First-principles data

compound  system  theory  remark  maximum harmonic wavenumber ν̃_max of the defect atoms, host held fixed [cm^-1]  QTAIM charge of that F atom [e]
a-InGaZnO4 with interstitial F  charge -1, as a fluoride ion, with F bonded to Zn at 2.11 Å, In at 2.25 Å, In at 2.26 Å  DFT (r2SCAN)  a learned potential made the glass  367  -0.81